Calculated properties

Formula, Symmetry, System, Method, Remark, Result
In₃Ga₃NP₄As, P1, -, HSE06, -, electron band mass 0.10 mₑ
Au₆Ag₂Ge, Cmmm, "(010) slab, 14.1-Å-thick slab", r²SCAN, -, DOS within ~0.2 eV of EF 0.342 states/eV per atom
Rh₃Pd, I4/mmm, "(100) slab, 3.8-Å-thick slab", PBEsol, -, DOS within ~0.2 eV of EF 2.270 states/eV per atom
Ta7NbC8, P2/m, "Si substituting for C (site 4 of 4), 1 in 16", r²SCAN+SOC, doubtful: it includes the strain energy of another functional's geometry, substitutional energy 3.91 eV
GaAlNP, P3m1, "(112̄0) slab, 3.5-Å-thick slab", WC, doubtful: it includes the strain energy of another functional's geometry, E_surf 0.53 J/m²
Pt₃NiO₈, -, "neutral Ni_{Pt} center in a sheet, cell size N_atoms = 36", r²SCAN, -, VBM depth below vacuum 7.55 eV
BaPt₂AsSb, P2₁/m, -, PET-OMAD-S (machine-learned potential), -, lowest optical phonon frequency at Γ (imaginary shown as negative) 41.38 cm⁻¹
Ce5Fe2B6, R-3m, -, r²SCAN, -, DOS within ~0.4 eV of EF 0.985 states/eV per atom
BaCuSi, P4/nmm, "(100) slab, 4.2-Å-thick slab", PET-OMAD-S (machine-learned potential), -, E_surf 0.70 J/m²
Ge₅Si₇, Pmm2, "Sn_{Ge} center (site 4 of 5), 10% Sn doping", DD-RSH-CAM, "doubtful: differences from other cells or methods may come from unequal k-meshes, smearings or other settings", calculated largest energy gap near the Fermi level 0.950 eV; calculated energy gap between occupied and unoccupied states 0.950 eV
RuCu2O5, C2/m, "neutral O vacancy (1-fold site), 32-atom cell, from the pure elements", HSE06, doubtful: it includes the strain energy of another functional's geometry, formation enthalpy 1.34 eV
Hf2ZrSe4Te2, Cm, "sheet, 1 layer", LDA, -, DOS within ~0.2 eV of EF 0.165 states/eV per atom